Q: What does GGA-PBEsol give for the band of the antisymmetric Si-H stretch of SiH3 bonded to Ge (2 modes per cell) at the reacting site after the step Si2H6(g) → SiH3* + SiH3* (at neighbouring atoms of two dimers in one row (bare Si and bare Ge)) on (001) face of silicon (2×1 structure, rest of the surface covered with H) (2.4 nm² supercell) (remark: the product may have lower forms)?
A: The harmonic wavenumber (intensity-weighted mean) is 2151 cm-1.

Q: What does r2SCAN+rVV10 give for the band of the antisymmetric Si-N stretch of NH bonded to two Si (one mode per cell) at the reacting site after the step N-H* + SiMe2(NMe2)2 → N-SiMe2(NMe2)* + HNMe2 on β-Si₃N₄(0001) functionalized with NH₂ at 6.0/nm² and NH at 6.0/nm² (1.5 nm² supercell) (remark: such values missed their lab check in r2SCAN+rVV10; the product may have lower forms)?
A: The harmonic wavenumber is 986 cm-1.

Q: What does GGA-PBEsol give for the band of the Si-O stretch of OH bonded to Si (mixed with the motion of the slab's own bonds; the lower in wavenumber of 2 such; one mode per cell) at the reacting site before the step O-H* + SiHCl3 → O-SiHCl2* + HCl on a-SiO₂ surface at a coverage of 4.1 OH/nm² (1.5 nm² supercell) (remark: such values missed their lab check in r2SCAN+rVV10; one small patch, and a learned potential made the glass; less sure, as it couples to atoms that were held)?
A: The harmonic wavenumber is 899 cm-1.

Q: What does r2SCAN+rVV10 give for the band of the bend of OH bonded to two Al and Hf (the 2nd highest in wavenumber of 3 such; one mode per cell) at the reacting site after the step O-H* + Hf(MeCp)2Me(OMe) → O-Hf(MeCp)2(OMe)* + CH4 on (0001)-oriented α-Al₂O₃ with a hydroxylated surface (15.3 bridging OH sites/nm²) (1.4 nm² supercell) (remark: such values missed their lab check in r2SCAN+rVV10; the product may have lower forms)?
A: The harmonic wavenumber is 1085 cm-1.

Q: What does PBEsol at r2SCAN's lattice give for the Ba_Hf-N_O complex in monoclinic HfO₂ (charge +3, at a 3-fold site of O, C1 symmetry, local vibrational mode: the 2nd highest of 2, mainly a stretch of O-N) (remark: its lab check passed, but had no case like this)?
A: The harmonic wavenumber is 1160 cm-1.

Q: What does r2SCAN meta-GGA give for a Hᵢ center in anatase TiO₂ (space group I4₁/amd) (charge +1, Cs symmetry, local vibrational mode: the 2nd highest of 2, a bend or wag of H across its bond to O) (remark: may lie within the host's longitudinal optical band)?
A: The harmonic wavenumber is 937 cm-1 and the harmonic wavenumber (¹⁸O in place of ¹⁶O at an O 0.98 Å from the defect's H) is 934 cm-1.

Q: What does HSE06 at r2SCAN's lattice give for Ti on Al's site next to interstitial H in wurtzite AlN (space group P63mc) (charge 0, Cs symmetry, local vibrational mode: the 2nd highest of 3)?
A: The harmonic wavenumber is 1445 cm-1.

Task: estimate the RPBE at r2SCAN's lattice result for Al on La's site in hexagonal La2O3 (space group P-3m1) (charge 0, C3 but nearly C3v symmetry, local vibrational mode: the 2nd highest of 3, mostly of atoms other than the defect's Al) (remark: its lab check passed, but had no case like this).
Answer: harmonic wavenumber 640 cm-1

Q: What does ωB97X-D3(BJ) give for gaseous P(OH) (name: hydroxophosphorus)?
A: The harmonic wavenumber (mode 1 of 3 in ascending order) is 852 cm-1, the harmonic wavenumber (mode 2 of 3 in ascending order) is 922 cm-1 and the harmonic wavenumber (mode 3 of 3 in ascending order) is 3852 cm-1.

Task: estimate the HSE06 at r2SCAN's lattice result for the B_Si-F_O complex in hafnon (HfSiO₄) (charge 0, Cs symmetry, local vibrational mode: the highest of 3) (remark: its lab check passed, but had no case like this).
Answer: harmonic wavenumber 1236 cm-1

Q: What does RPBE at r2SCAN's lattice give for the C_Si-Mg_Si complex in 4H-SiC (4H polytype, charge 0, C1 but nearly Cs symmetry, local vibrational mode: the 2nd highest of 4) (remark: the ground state's spin is unsure; may lie within the host's longitudinal optical band)?
A: The harmonic wavenumber is 972 cm-1.

Task: estimate the r2SCAN meta-GGA result for Al on Ga's site next to interstitial H in wurtzite GaN (space group P63mc) (charge -1, Cs symmetry, local vibrational mode: the 2nd highest of 6).
Answer: harmonic wavenumber 1486 cm-1 and harmonic wavenumber (D in place of the defect's H) 1075 cm-1

Task: estimate the r2SCAN+rVV10 result for the band of the C-H stretch of CH3 bonded to N (the 3rd highest in wavenumber of 5 such; one mode per cell) at the reacting site after the step Hf(NMe2)4 → Hf(NMe2)3* + NMe2* on bare Ru(0001) surface (1.0 nm² supercell) (remark: such values missed their lab check in r2SCAN+rVV10; the product may have lower forms).
Answer: harmonic wavenumber 2890 cm-1, anharmonic wavenumber (Morse estimate) 2759 cm-1 and harmonic wavenumber with D in place of H 2083 cm-1

Task: estimate the ωB97X-D3(BJ) result for gaseous NbI3⁺ (doublet, cation of: niobium triiodide).
Answer: harmonic wavenumber (mode 2 of 6 in ascending order) 50 cm-1, harmonic wavenumber (mode 3 of 6 in ascending order) 51 cm-1, harmonic wavenumber (mode 4 of 6 in ascending order) 203 cm-1, harmonic wavenumber (mode 5 of 6 in ascending order) 344 cm-1 and harmonic wavenumber (mode 6 of 6 in ascending order) 344 cm-1

Q: What does ωB97X-D3(BJ) give for gaseous Ir(NH2)⁺ (quartet, cation of: amidoiridium)?
A: The harmonic wavenumber (mode 1 of 6 in ascending order) is 555 cm-1, the harmonic wavenumber (mode 2 of 6 in ascending order) is 734 cm-1, the harmonic wavenumber (mode 3 of 6 in ascending order) is 828 cm-1, the harmonic wavenumber (mode 4 of 6 in ascending order) is 1589 cm-1, the harmonic wavenumber (mode 5 of 6 in ascending order) is 3505 cm-1 and the harmonic wavenumber (mode 6 of 6 in ascending order) is 3615 cm-1.

Task: estimate the PBEsol at r2SCAN's lattice result for the Al_Ga-N_O complex in Ga1 In1 O4 Zn1 (space group P2/m) (Ga and Zn ordered in rows, charge +2, C1 but nearly Cs symmetry, local vibrational mode: the 2nd highest of 4 found about its light atoms) (remark: its lab check passed, but had no case like this; the defect has a further local mode, which wasn't calculated).
Answer: harmonic wavenumber 769 cm-1

Task: estimate the r2SCAN meta-GGA result for the N_Ge-Si_Ge complex in alpha-Ge (at the measured lattice, charge +1, C3v symmetry, local vibrational mode: the 3rd highest of 4, shared by the defect's N and Si, 2-fold degenerate).
Answer: harmonic wavenumber 311 cm-1, harmonic wavenumber (64-site cell, one k-point) 320 cm-1, harmonic wavenumber (³⁰Si in place of ²⁸Si at the defect's Si) 308 cm-1 and harmonic wavenumber (¹⁵N in place of ¹⁴N at the defect's N) 307 cm-1

Q: What does r2SCAN meta-GGA give for the C_O-Ta_Hf complex in Hf1 O4 Zr1 (space group Pc) (polar orthorhombic phase, Hf and Zr in alternate (001) planes, charge -1, at a 4-fold site of O, C1 symmetry, local vibrational mode: the only one, mainly a stretch of Ta-C) (remark: its lab check passed, but had no case like this)?
A: The harmonic wavenumber is 923 cm-1 and the harmonic wavenumber (¹³C in place of ¹²C at the defect's C) is 892 cm-1.

Task: estimate the PBEsol at r2SCAN's lattice result for interstitial H in zinc-blende AlAs (space group F-43m) (charge +1, Cs but nearly C3v symmetry, local vibrational mode: the 2nd highest of 6) (remark: may lie within the host's longitudinal optical band).
Answer: harmonic wavenumber (64-site cell, one k-point) 408 cm-1

Q: What does HSE06 at r2SCAN's lattice give for the V_Se-Hᵢ complex in zinc-blende ZnSe (space group F4̄3m) (charge +1, C2v symmetry, local vibrational mode: the 3rd highest of 3, a bend or wag of H across its bonds to Zn and Zn)?
A: The harmonic wavenumber (64-site cell, one k-point) is 592 cm-1.

Task: estimate the PBEsol at r2SCAN's lattice result for the B_Ga-Hᵢ complex in zinc-blende GaAs (space group F4̄3m) (charge 0, C3v symmetry, local vibrational mode: the highest of 4, mainly a stretch of B-H).
Answer: harmonic wavenumber (64-site cell, one k-point) 1850 cm-1

Q: What does GGA-PBEsol give for the band of the symmetric C-H stretch of CH3 bonded to Si (3 modes per cell) at the reacting site after the step O-H* + SiMe3(NMe2) → O-SiMe3* + HNMe2 on hydroxylated wurtzite ZnO(0001), with 5.6 bridging OH per nm² (1.1 nm² cell) (remark: such values missed their lab check in r2SCAN+rVV10; the slab has an unscreened polarization field; the product may have lower forms)?
A: The harmonic wavenumber (intensity-weighted mean) is 2932 cm-1.

Q: What does ωB97X-D3(BJ) give for gaseous InHBr⁻ (singlet, anion of: bromohydridoindium)?
A: The harmonic wavenumber (mode 1 of 3 in ascending order) is 162 cm-1, the harmonic wavenumber (mode 2 of 3 in ascending order) is 482 cm-1 and the harmonic wavenumber (mode 3 of 3 in ascending order) is 1286 cm-1.

Task: estimate the r2SCAN+rVV10 result for the band of the bend of OH bonded to Ga (the 2nd highest in wavenumber of 4 such; 2 modes per cell) on hydroxylated (010) surface of β-Ga₂O₃ with terminal and bridging OH densities of 5.8 and 5.8 nm⁻² respectively (1.4 nm² supercell) (remark: such values missed their lab check in r2SCAN+rVV10; noisy force constants).
Answer: harmonic wavenumber (intensity-weighted mean) 946 cm-1 and harmonic wavenumber with D in place of H 718 cm-1